Simulation summary

Within HSE06, the Cd_Hg defect (site 1 of 3) in triclinic Hg3Zn4Te7 (space group P1) (1 in 6) is found to have a calculated maximum gap around the Fermi energy of 1.139 eV and a calculated gap between the highest occupied and lowest unoccupied levels of 1.139 eV.